{"formula": "Ti3GeS4Se4", "case": "nanosheet", "xc": "PET-OMAD-S (machine-learned potential)", "ΔHf [eV per atom]": -0.95}